## a-In-Ga-O (cation ratio In:Ga = 1:1), O atom (bonded to 1 In and 2 Ga; 3.95 Å from the defect) at interstitial H (charge +1; as a hydroxyl; nearest metals In at 2.5 Å, Ga at 2.5 Å, Ga at 2.7 Å, Ga at 3.1 Å and Ga at 3.1 Å)
HSE06 on r2SCAN geometries results
remark: such values missed their lab check; a learned potential made the glass; includes a lasting rearrangement of the glass
oxygen-17 quadrupolar coupling C_Q: 5.27 MHz

## amorphous In-Ga-Zn oxide (In:Ga:Zn = 1:4:1), O atom (bonded to 1 In and 2 Ga; 3.72 Å from the defect) at interstitial H (charge +1; as a hydroxyl; nearest metals Ga at 2.4 Å, Zn at 2.5 Å, In at 2.6 Å, In at 2.8 Å and Zn at 3.4 Å)
LAK on r2SCAN geometries results
remark: such values missed their lab check; a learned potential made the glass
oxygen-17 quadrupolar coupling C_Q: 5.63 MHz

## amorphous mixed oxide of indium, gallium and zinc in the atomic proportions 2:3:1, O atom (bonded to 3 Ga; 3.45 Å from the defect) at interstitial H (charge -1; as a hydroxyl; nearest metals Ga at 2.4 Å, Ga at 2.5 Å, In at 2.6 Å, Ga at 2.7 Å and In at 2.9 Å)
r2SCAN results
remark: such values missed their lab check; a learned potential made the glass; it may ionize in a larger cell; metals trap two of the electrons, and in HSE06 such forms are almost never as stable as charge +1
oxygen-17 quadrupolar coupling C_Q: 4.28 MHz
quadrupolar asymmetry parameter η_Q: 0.54

## a-Ga-Zn-O (cation ratio Ga:Zn = 2:1), O atom (bonded to 2 Ga and 1 Zn; 3.68 Å from the defect) at interstitial H (charge +1; as a hydroxyl; nearest metals Ga at 2.5 Å, Zn at 2.6 Å, Ga at 3.2 Å, Zn at 3.3 Å and Ga at 3.3 Å)
LAK on r2SCAN geometries results
remark: such values missed their lab check; a learned potential made the glass; includes a lasting rearrangement of the glass
oxygen-17 quadrupolar coupling C_Q: 5.05 MHz

## a-InGaZnO₄ model prepared by cooling at 270 K/ps, O atom (bonded to 2 Ga and 1 Zn; 2.33 Å from the defect) at an O vacancy with one H 2.7 Å away (charge -1; as H on metal; the missing O was bonded to 1 In, 1 Ga and 1 Zn; the metals nearest to the vacant site are In at 1.3 Å, Ga at 1.6 Å, Zn at 2.7 Å, In at 3.1 Å and Ga at 3.4 Å)
HSE06 on r2SCAN geometries results
remark: such values missed their lab check; a learned potential made the glass; metals trap two of the electrons, and in HSE06 such forms are almost never as stable as charge +1
oxygen-17 quadrupolar coupling C_Q: 3.80 MHz

## amorphous In-Ga-Zn oxide (In:Ga:Zn = 1:2:1), O atom (bonded to 2 Ga and 1 Zn; 2.48 Å from the defect) at an O vacancy holding two H (charge 0; as two H on metals; the missing O was bonded to 2 In, 1 Ga and 1 Zn; nearest metals Zn at 2.1 Å, In at 2.2 Å, Ga at 2.3 Å, In at 2.4 Å and In at 3.3 Å)
LAK on r2SCAN geometries results
remark: such values missed their lab check; a learned potential made the glass
oxygen-17 quadrupolar coupling C_Q: 3.79 MHz

## amorphous In-Zn oxide (In:Zn = 1:2), O atom (bonded to 1 In and 3 Zn; 3.39 Å from the defect) at an O vacancy with one H 3.9 Å away (charge -1; as H on metal; the missing O was bonded to 1 In and 3 Zn; the metals nearest to the vacant site are In at 1.7 Å, Zn at 1.8 Å, In at 2.4 Å, In at 2.5 Å and Zn at 3.2 Å)
LAK on r2SCAN geometries results
remark: such values missed their lab check; a learned potential made the glass; it may ionize in a larger cell; metals trap two of the electrons, and in HSE06 such forms are almost never as stable as charge +1; includes a lasting rearrangement of the glass
oxygen-17 quadrupolar coupling C_Q: 2.39 MHz

## amorphous In-Ga oxide (In:Ga = 1:5), O atom (bonded to 3 Ga; 2.96 Å from the defect) at an O vacancy with one H 4.1 Å away (charge +1; as H on metal; the missing O was bonded to 3 Ga; the metals nearest to the vacant site are Ga at 2.2 Å, Ga at 2.6 Å, Ga at 2.9 Å, Ga at 3.1 Å and Ga at 3.1 Å)
r2SCAN results
remark: such values missed their lab check; a learned potential made the glass
oxygen-17 quadrupolar coupling C_Q: 4.97 MHz
quadrupolar asymmetry parameter η_Q: 0.28